Simulation summary

Task: estimate the r2SCAN shifted to the HSE06 gap result for EuPdSbO6 [P-31c].
Answer: long-wavelength index of refraction 2.19, ε∞ 4.78, n at 589 nm 2.31, long-wavelength birefringence 0.078, birefringence at 589 nm 0.084 and Abbe number (νd) 8.6

Q: What does r2SCAN shifted to the HSE06 gap give for K2Li2TiS4 [P42/mcm]?
A: The long-wavelength index of refraction is 2.00, the ε∞ is 4.02, the n at 589 nm is 2.10, the long-wavelength birefringence is 0.004, the birefringence at 589 nm is 0.004 and the Abbe number (νd) is 14.

Q: What does r2SCAN shifted to the HSE06 gap give for Nd3TaO7 [Cmcm]?
A: The long-wavelength index of refraction is 2.03, the ε∞ is 4.11, the n at 589 nm is 2.07, the long-wavelength birefringence is 0.039, the birefringence at 589 nm is 0.044 and the Abbe number (νd) is 38.

Q: What does r2SCAN shifted to the HSE06 gap + SOC give for rhombohedral Bi2SnS4 [R-3m, rhombohedral]?
A: The long-wavelength index of refraction is 4.32, the ε∞ is 18.7, the n at 589 nm is 4.56, the long-wavelength birefringence is 0.340, the birefringence at 589 nm is 0.096 and the direct absorption edge (α = 1 μm⁻¹) is 0.75 eV.

Q: What does r2SCAN+rVV10 shifted to the HSE06 gap give for monoclinic CsCeAgSe3 [P2_1/m, monoclinic]?
A: The long-wavelength index of refraction is 2.57, the ε∞ is 6.60, the n at 589 nm is 2.92, the long-wavelength birefringence is 0.431, the birefringence at 589 nm is 0.579 and the direct absorption edge (α = 1 μm⁻¹) is 1.23 eV.

Q: What does r2SCAN shifted to the HSE06 gap give for triclinic Ca4Nb2O9 [P-1, triclinic]?
A: The long-wavelength index of refraction is 2.03, the ε∞ is 4.12, the n at 589 nm is 2.08, the long-wavelength birefringence is 0.041, the birefringence at 589 nm is 0.044 and the Abbe number (νd) is 30.

Task: estimate the r2SCAN+rVV10 shifted to the HSE06 gap result for LiClO2 [P42/ncm].
Answer: long-wavelength index of refraction 1.66, ε∞ 2.77, n at 589 nm 1.68, long-wavelength birefringence 0.069, birefringence at 589 nm 0.074 and Abbe number (νd) 46

Q: What does r2SCAN+rVV10 shifted to the HSE06 gap give for triclinic C16H14O10 [P-1, triclinic]?
A: The long-wavelength index of refraction is 1.84, the ε∞ is 3.38, the n at 589 nm is 1.93, the long-wavelength birefringence is 0.528, the birefringence at 589 nm is 0.674 and the Abbe number (νd) is 11.

Task: estimate the r2SCAN+rVV10 shifted to the HSE06 gap result for orthorhombic Rb2CrSe2 [Ibam, orthorhombic].
Answer: long-wavelength index of refraction 2.01, ε∞ 4.06, n at 589 nm 2.23, long-wavelength birefringence 0.149, birefringence at 589 nm 0.201 and direct absorption edge (α = 1 μm⁻¹) 2.19 eV

Q: What does r2SCAN+rVV10 shifted to the HSE06 gap give for triclinic C24H16Br4Cu2FeN8 [P-1, triclinic]?
A: The long-wavelength index of refraction is 1.92, the ε∞ is 3.68, the n at 589 nm is 1.99, the long-wavelength birefringence is 0.327, the birefringence at 589 nm is 0.361 and the Abbe number (νd) is 15.

Q: What does r2SCAN+U shifted to the HSE06 gap give for triclinic Cd2FeGeO4 [P1, triclinic]?
A: The long-wavelength index of refraction is 2.46, the ε∞ is 6.06, the n at 589 nm is 3.24, the long-wavelength birefringence is 0.210, the birefringence at 589 nm is 0.884 and the direct absorption edge (α = 1 μm⁻¹) is 2.01 eV.

Task: estimate the r2SCAN+rVV10 shifted to the HSE06 gap result for KTl2CuCl5 [Ibam].
Answer: long-wavelength index of refraction 2.38, ε∞ 5.68, n at 589 nm 1.71, long-wavelength birefringence 0.336, birefringence at 589 nm 0.839 and direct absorption edge (α = 1 μm⁻¹) 1.10 eV

Q: What does r2SCAN shifted to the HSE06 gap give for Sc3O3(AsO4) [R3m]?
A: The long-wavelength index of refraction is 1.81, the ε∞ is 3.28, the n at 589 nm is 1.84, the long-wavelength birefringence is 0.007, the birefringence at 589 nm is 0.007 and the Abbe number (νd) is 45.

Q: What does r2SCAN+rVV10 shifted to the HSE06 gap give for monoclinic Rb2KScBr6 [C2/m, monoclinic]?
A: The long-wavelength index of refraction is 1.72, the ε∞ is 2.97, the n at 589 nm is 1.76, the long-wavelength birefringence is 0.009, the birefringence at 589 nm is 0.009 and the Abbe number (νd) is 27.

Q: What does r2SCAN shifted to the HSE06 gap + SOC give for rhombohedral RaSrPo2 [R-3m, rhombohedral]?
A: The long-wavelength index of refraction is 2.60, the ε∞ is 6.74, the n at 589 nm is 3.08, the long-wavelength birefringence is 0.017, the birefringence at 589 nm is 0.039 and the direct absorption edge (α = 1 μm⁻¹) is 1.61 eV.

Q: What does r2SCAN+rVV10 shifted to the HSE06 gap give for hexagonal ordered In0.25Ga0.75Se [P6_3mc, hexagonal]?
A: The long-wavelength index of refraction is 2.70, the ε∞ is 7.32, the n at 589 nm is 2.93, the long-wavelength birefringence is 0.019, the birefringence at 589 nm is 0.037 and the direct absorption edge (α = 1 μm⁻¹) is 1.74 eV.

Q: What does r2SCAN shifted to the HSE06 gap give for tetragonal Ba3Lu2O5Se [P4/mmm, tetragonal]?
A: The long-wavelength index of refraction is 2.08, the ε∞ is 4.34, the n at 589 nm is 2.14, the long-wavelength birefringence is 0.043, the birefringence at 589 nm is 0.052 and the Abbe number (νd) is 24.

Q: What does r2SCAN shifted to the HSE06 gap give for monoclinic AgVO2F2 [P2_1/m, monoclinic]?
A: The long-wavelength index of refraction is 2.15, the ε∞ is 4.64, the n at 589 nm is 2.32, the long-wavelength birefringence is 0.277, the birefringence at 589 nm is 0.334 and the direct absorption edge (α = 1 μm⁻¹) is 2.66 eV.

Task: estimate the r2SCAN shifted to the HSE06 gap result for tetragonal calcium indium sulfide (CaIn2S4) [P4_122, tetragonal].
Answer: long-wavelength index of refraction 2.42, ε∞ 5.84, n at 589 nm 2.67, long-wavelength birefringence 0.007, birefringence at 589 nm 0.033 and direct absorption edge (α = 1 μm⁻¹) 2.00 eV

Task: estimate the r2SCAN+rVV10 shifted to the HSE06 gap result for rhombohedral CaPuBr6 [R-3, rhombohedral].
Answer: long-wavelength index of refraction 2.00, ε∞ 3.99, n at 589 nm 2.27, long-wavelength birefringence 0.058, birefringence at 589 nm 0.230 and direct absorption edge (α = 1 μm⁻¹) 2.08 eV

Q: What does r2SCAN+rVV10 shifted to the HSE06 gap give for triclinic ZnGa2Te3Se [P1, triclinic]?
A: The long-wavelength index of refraction is 2.90, the ε∞ is 8.41, the n at 589 nm is 3.38, the long-wavelength birefringence is 0.076, the birefringence at 589 nm is 0.258 and the direct absorption edge (α = 1 μm⁻¹) is 2.10 eV.

Task: estimate the r2SCAN+U shifted to the HSE06 gap result for trigonal RaFeOsO6 [P312, trigonal].
Answer: long-wavelength index of refraction 2.31, ε∞ 5.35, n at 589 nm 2.54, long-wavelength birefringence 0.088, birefringence at 589 nm 0.121 and direct absorption edge (α = 1 μm⁻¹) 1.32 eV

Task: estimate the r2SCAN shifted to the HSE06 gap result for monoclinic silver hexafluorogermanate (Ag2GeF6) [P2_1/c, monoclinic].
Answer: long-wavelength index of refraction 1.53, ε∞ 2.35, n at 589 nm 1.55, long-wavelength birefringence 0.004, birefringence at 589 nm 0.004 and Abbe number (νd) 67

Q: What does r2SCAN+rVV10 shifted to the HSE06 gap give for monoclinic C13H8N4S4 [C2/c, monoclinic]?
A: The long-wavelength index of refraction is 1.95, the ε∞ is 3.79, the n at 589 nm is 2.05, the long-wavelength birefringence is 0.466, the birefringence at 589 nm is 0.610 and the Abbe number (νd) is 11.